Simulation summary

| Crystal | Case | Method | Remark | Nuclear quadrupole coupling constant C_Q of ⁷¹Ga [MHz] | η (EFG) |
|---|---|---|---|---|---|
| a-InGaZnO4 | Ga atom (with a share of the trapped electrons; neighbours O at 1.87, 1.88 and 1.93 Å; nearest metal In at 2.66 Å; 2.78 Å from the defect) at interstitial H (charge -1; as a hydroxyl; nearest metals Zn at 2.4 Å, Zn at 2.4 Å, Zn at 2.5 Å, In at 2.7 Å and Ga at 2.8 Å) | DFT-r2SCAN | such values missed their lab check; a learned potential made the glass; metals trap two of the electrons, and in HSE06 such forms are almost never as stable as charge +1; includes a lasting rearrangement of the glass | 21.8 | 0.48 |